Calculated properties

According to DFT-HSE06, Ba2SrCaSe3S (C2/m) (C2/m order with 42% unlike pairs) has a D_calc of 4.423 g/cm^3, a mean nearest-neighbour distance of 3.090 Å, an a of 15.47 Å, a unit-cell parameter b of 8.917 Å, a c of 8.933 Å and an interaxial angle β in the conventional cell of 125.1 degrees.

At the DFT-PBEsol level, UPd₂Si₂ (I4/mmm) shows a D_calc of 10.28 g/cm^3, a mean nearest-neighbour distance of 2.506 Å, an a of 3.999 Å, a c of 10.24 Å and an average distance from the Pd site to its 4 nearest neighbors of 2.450 Å. As measured, it has a = 4.121 Å (ThCr2Si2 type).

According to DFT-r2SCAN, CrPt6Au (P4/mmm) (spins alternating (110) planes) has a D_calc of 19.21 g/cm^3 and a mean nearest-neighbour distance of 2.743 Å.

At the DFT-r2SCAN level, PbNbNO₂ (P4/mmm) shows a D_calc of 8.588 g/cm^3, a mean nearest-neighbour distance of 2.190 Å, an a of 4.025 Å, a c of 4.131 Å and an average distance from the Nb site to its 6 nearest neighbors of 2.030 Å.